Calculated properties

* orthorhombic LaRe2Si2 (Imma): ab initio molecular dynamics (r2SCAN, at a learned potential's melting point) volume of the crystal at the calculated melting point, by ab initio dynamics 19.40 Å³ per atom
* BaNiGe3 (I4mm): ab initio molecular dynamics (r2SCAN, at a learned potential's melting point) volume of the crystal at the calculated melting point, by ab initio dynamics 21.23 Å³ per atom